Simulation summary

formula, symmetry, case, method, remark, ΔEf [eV atom⁻¹], experimental value
copper chromium vanadium sulfide Cu₂Cr₃VS₈, R3̄m, -, DFT (PBEsol), -, -0.71, -
lutetium copper phosphide LuCu₃P₂, P3̄m1, -, r2SCAN+rVV10+SOC, -, -0.61, -
InSH, P6̄m2, -, r2SCAN meta-GGA, -, 0.06, -
palladium nickel silicide PdNi₇Si₈, Cm, -, PET-OMat-S (machine-learned potential), -, -0.47, -
barium cobalt zinc nitride Ba₂CoZnN, P4/mmm, -, SevenNet-l3i5 (machine-learned potential), -, -0.30, -
sodium oxide Na₂O, R3̄m, -, PBEsol+D3(BJ), doubtful: it includes the strain energy of another functional's geometry, -1.22, "Na2O (anti-fluorite, Fm-3m): formation enthalpy -99.4 kcal/mol (298 K)"
Mg3HgSe2Te2, Amm2, -, HSE06 hybrid DFT, -, -0.97, -
calcium copper arsenide CaCu₂As₂, P4/nmm, -, r2SCAN+rVV10, doubtful: it includes the strain energy of another functional's geometry, -0.58, -
Ga₄Al₃NP₆, R3m, -, r2SCAN meta-GGA, -, -0.56, -
lithium tungsten fluoride Li₂WF₆, P312, -, DFT-LDA, doubtful: it includes the strain energy of another functional's geometry, -2.73, -
Co-Cu-Al compound CoCuAl, P3m1, -, HSE06 hybrid DFT, doubtful, -0.06, -
ordered SnSSe₀.₇₅Te₀.₂₅, P3m1, -, mBEEF, doubtful: it includes the strain energy of another functional's geometry, -0.30, -
NaHgPS₄, I4̄, -, HSE06 hybrid DFT, -, -0.53, -
Ni-Pd-In compound NiPd₅In₄, C2/m, -, DFT (PBEsol), -, -0.27, -
tantalum tungsten carbide TaW₂C₂, P6₃/mmc, -, DFT-LDA, doubtful: it includes the strain energy of another functional's geometry, -0.03, -
scandium chromium silicide ScCr₂Si₂, I4/mmm, -, DFT (PBEsol), not the ground state, -0.43, -
ZnGeO₃, R32, -, rMS-RPBEl, -, -1.34, -
CdGePSb, P1, P1 order with 58% unlike pairs, r2SCAN meta-GGA, -, -0.04, -
CsPbGeO₃F, P6̄m2, -, DFT (PBEsol), -, -1.58, -
In4PSb3, I-42m, -, AM05, -, -0.12, -
C₆Al₂Cl₁₀N₂Se₄, P1̄, -, r2SCAN+rVV10, -, -0.60, -
Nb-Ru-Pt-Al compound NbRu₅PtAl₅, I4̄m2, -, r2SCAN meta-GGA, -, -0.84, -
AgAlSiTe₂Se₂, C2, "C2 ordered phase, 33% dissimilar pairs", r2SCAN meta-GGA, -, -0.43, -
calcium ferrite-type NaTi₂O₄, -, -, vdW-DF2, -, -3.11, -